DFT results

| crystal | space group | case | functional | unrelaxed formation energy [eV] | change of net moment [μB] |
|---|---|---|---|---|---|
| ordered W0.5Mo0.5S2 | P-6m2 | point defect V_Mo (q = 0), Mo-rich conditions | r²SCAN+rVV10 | 7.58 | 0.0 |